tetragonal ordered In0.25Ga0.5Al0.25 (P4/mmm, No. 123)
functional: r²SCAN
volume-normalised absorption cross-section of a small spherical particle in water over 400–700 nm: 2.0 μm²/μm³
volume-normalised absorption cross-section of a small spherical particle in water over 700–1350 nm: 0.64 μm²/μm³

tetragonal Ca2Pd5SnGe2 (P4/mbm, No. 127)
functional: r²SCAN
volume-normalised absorption cross-section of a small spherical particle in water over 400–700 nm: 26 μm²/μm³
volume-normalised absorption cross-section of a small spherical particle in water over 700–1350 nm: 5.7 μm²/μm³

tetragonal Sr3Ag2 (P4/mbm, No. 127)
functional: r²SCAN
volume-normalised absorption cross-section of a small spherical particle in water over 400–700 nm: 48 μm²/μm³
volume-normalised absorption cross-section of a small spherical particle in water over 700–1350 nm: 5.7 μm²/μm³

Pd3VSe4 (P-43m)
functional: r2SCAN+rVV10
volume-normalised absorption cross-section of a small spherical particle in water over 400–700 nm: 18 μm²/μm³
volume-normalised absorption cross-section of a small spherical particle in water over 700–1350 nm: 8.2 μm²/μm³

hexagonal CaPd5 (P6/mmm, No. 191)
functional: r²SCAN
volume-normalised absorption cross-section of a small spherical particle in water over 400–700 nm: 20 μm²/μm³
volume-normalised absorption cross-section of a small spherical particle in water over 700–1350 nm: 3.9 μm²/μm³

CsCl-type VMn
functional: r²SCAN
volume-normalised absorption cross-section of a small spherical particle in water over 400–700 nm: 9.5 μm²/μm³
volume-normalised absorption cross-section of a small spherical particle in water over 700–1350 nm: 5.7 μm²/μm³

tetragonal Cu7GaSi2 (I4/mmm, No. 139)
functional: r²SCAN
volume-normalised absorption cross-section of a small spherical particle in water over 400–700 nm: 32 μm²/μm³
volume-normalised absorption cross-section of a small spherical particle in water over 700–1350 nm: 1.4 μm²/μm³

orthorhombic ZrPdZn (Cmcm, No. 63)
functional: r²SCAN
volume-normalised absorption cross-section of a small spherical particle in water over 400–700 nm: 16 μm²/μm³
volume-normalised absorption cross-section of a small spherical particle in water over 700–1350 nm: 6.0 μm²/μm³

tetragonal Zn11Sn (I41/amd, No. 141)
functional: r²SCAN
volume-normalised absorption cross-section of a small spherical particle in water over 400–700 nm: 4.6 μm²/μm³
volume-normalised absorption cross-section of a small spherical particle in water over 700–1350 nm: 1.4 μm²/μm³

tetragonal Ca2Ir4InSn3 (P-4m2, No. 115)
functional: r²SCAN
volume-normalised absorption cross-section of a small spherical particle in water over 400–700 nm: 22 μm²/μm³
volume-normalised absorption cross-section of a small spherical particle in water over 700–1350 nm: 5.2 μm²/μm³

tetragonal MgZr5In4 (P4/mmm, No. 123)
functional: r²SCAN
volume-normalised absorption cross-section of a small spherical particle in water over 400–700 nm: 15 μm²/μm³
volume-normalised absorption cross-section of a small spherical particle in water over 700–1350 nm: 7.3 μm²/μm³

rhombohedral Sc2Pd4ZnSn (R-3m, No. 166)
functional: r²SCAN
volume-normalised absorption cross-section of a small spherical particle in water over 400–700 nm: 22 μm²/μm³
volume-normalised absorption cross-section of a small spherical particle in water over 700–1350 nm: 5.5 μm²/μm³